C (Fd-3m), N on C's site next to a vacancy of C, charge -1, C3v symmetry | r2SCAN | average distance between the defect N atom and 3 neighboring C atoms 1.474 Å | total magnetic moment (spin contribution) 2 μB